Calculated properties

[r2SCAN] added lithium atom in amorphous SiO2 of normal density made by bond switching, defect charge +1, energetically preferred site of each cell, arithmetic mean over cells (remark: this method missed its lab check; the glass is a bond-switching model): shortest Li–X distance (X = any atom) = 1.98 Å
[CCSD(T)//ωB97X-D3(BJ)] gas-phase dissociative electron attachment e⁻ + BMe2(OEt) → BMe(OEt) + CH3⁻ (remark: not checked against measurements): reaction threshold energy from thermochemistry at 0 K = 4.29 eV
[optB88-vdW//rev-vdW-DF2] CH3N on Si-terminated tetragonal MoSi2(112) (remark: the same calculation in rev-vdW-DF2 missed its lab check): E_f [CH4(g)/NH3(g)/H2(g) reference] = 0.12 eV
[a collision-limit estimate on ωB97M-V//PBE0-D3(BJ)] the gas-phase reaction SnMe3I → SnMe3 + I (remark: not checked against measurements): log10 of the upper limit to the high-pressure-limit rate constant (s⁻¹) at 200 °C = -15.0, log10 of the upper limit to the high-pressure-limit rate constant (s⁻¹) at 300 °C = -9.5, log10 of the upper limit to the high-pressure-limit rate constant (s⁻¹) at 400 °C = -5.6